First-principles data

At the r2SCAN+rVV10 level, Pt₃HgS₄ [P2₁/c, #14] shows a bulk modulus of 88 GPa. At the HSE06 with spin-orbit coupling where it matters, averaged at 300 K level, TlPb2Br5 [I4/mcm] (carriers: holes) shows a mean hole mass in HSE06 of 1.26 mₑ. At the r2SCAN+rVV10 level, In₅As₃Se₃ [Pmm2, #25] shows a magnetic moment of 0.00 μB per atom. At the r2SCANh level, Zn₇MgSe₈ [F4̄3m, #216] shows a volume of 23.2 Å³ per atom. According to r2SCAN+rVV10, SnCuTi [P6₃mc, #186] has a shear modulus of 58 GPa and a Young's modulus of 147 GPa. According to r2SCAN+rVV10, Sn₂Ba₃O₅S₂ [I4/mmm, #139] has a formation energy of -2.35 eV per atom. At the DFT-HSE06 level, Ti₃PbO₇ [P2₁/m, #11] shows a formation energy of -2.79 eV per atom. At the r2SCAN+rVV10 level, Bi₂Mg₂La [P3̄m1, #164] shows a formation energy of -0.64 eV per atom.